[HSE06-D3(BJ)//r2SCAN+rVV10] clean Ge(001)-(2×1) surface, reaction BH3(g) → BH2* + H* (dissociative adsorption; BH2 goes to the Ge atom and H to the Ga atom) at the two atoms of one dimer (bare Ge and bare Ga), surface supercell of 2.56 nm² (remark: r2SCAN+rVV10 missed its lab check on barriers): barrier height referenced to the adsorbed state = 0.74 eV, relative energy of the transition state (zero = separated reactants) = -0.75 eV, reverse barrier = 0.13 eV
[HSE06 on r2SCAN geometries] a-In–Ga–Zn–O with cation ratio In:Ga:Zn = 1:3:2, O atom (bonded to 1 In, 1 Ga and 1 Zn; 2.70 Å from the defect) at an O vacancy holding two H (charge +2; as one H on metal and a hydroxyl; the missing O was bonded to 1 Ga and 3 Zn; nearest metals Ga at 1.7 Å, Zn at 2.1 Å, Zn at 2.2 Å, Zn at 2.7 Å and Ga at 3.0 Å) (remark: such values missed their lab check; a learned potential made the glass; includes a lasting rearrangement of the glass): C_Q (e²qQ/h) of ¹⁷O = 4.60 MHz
[transition-state theory on r2SCAN+rVV10] clean molybdenum (110) surface, Mo(CO)6 adsorbed on a full inhibitor layer of butanethiol (bound by BuSH → C4H9S* + ½ H2; 5.9 per nm²), 1.54 nm² supercell, gas pressure 10 Pa (remark: not checked against measurements; with estimated vibrations): log10 of the equilibrium fractional coverage of the molecular (non-dissociated) precursor state at 250 °C, ignoring its reactions = -9.6
[r²SCAN] amorphous InGaZnO4 with a low mass density of 5.24 g cm⁻³, O atom (neighbours Ga at 1.81 Å (which has 3 O), Zn at 1.97 Å (4 O), Zn at 1.99 Å (4 O); 2.62 Å from the defect) at an O vacancy (charge +1; the missing O was bonded to 2 Ga and 1 Zn; nearest metals Ga at 1.8 Å, Ga at 1.8 Å, Zn at 2.2 Å, Ga at 3.2 Å and In at 3.4 Å) (remark: not checked against measurements; a learned potential made the glass; this form is never the stable one in HSE06): one-third of the trace of the ¹⁷O hyperfine tensor = -59.4 MHz, smallest-magnitude ¹⁷O A-tensor principal component = -46.2 MHz, principal ¹⁷O hyperfine coupling constant of intermediate magnitude = -46.8 MHz, ¹⁷O hyperfine principal value (largest in magnitude) = -85.3 MHz